DFT results

formula, system, functional, remark, electron barrier change ΔΦn upon polarization switching (away from the electrode minus toward it) [eV], effective electrode screening length (λ_eff) [Å]
FE Hf0.5Zr0.5O2(111) (Pca2_1) between (111)-oriented platinum plates with no voltage across them, "6 cation planes thick, ordered alloy, fcc Pt strained to fit the film, abrupt single-domain model, polarization counted from cubic fluorite, with Si in place of all the outermost cations at its top interface, at the bottom electrode", r²SCAN+rVV10, "this method missed its lab check; an electrode reconstructed; rough, as the potential in the film isn't linear; includes any change in the interface's bonding", -0.25, -0.056